First-principles data

Formula, System, Method, Remark, Quadrupole coupling C_Q of ¹⁷O [MHz], Field-gradient asymmetry η
amorphous InGaZnO4 (cooled at 3 K/ps), "O atom (bonded to 2 Ga and 2 Zn at 1.93 to 2.16 Å), defect-free, quenched sample 2", r²SCAN, such values missed their lab check; a learned potential made the glass, 3.37, 0.44